Computed values

When gaseous InHI2 (name: hydridodiiodoindium) is calculated with ωB97M-V//ωB97X-D3(BJ) (remark: not checked against measurements), the ionization energy without geometry relaxation is 9.46 eV, the adiabatic ionisation energy is 9.09 eV and the adiabatic electron affinity (AEA) is 1.85 eV.
We ran rev-vdW-DF2 on Ti(CH3CH(CH2)CH3)CpCl2 adsorbed on Al-terminated Al3Ti(110) and found that its net Bader charge of the adsorbate is -1.92 e, its Δφ on adsorption at 1.87 nm² per adsorbate is -0.21 eV and its wavenumber of the stiffest harmonic adsorbate mode is 3137 cm⁻¹.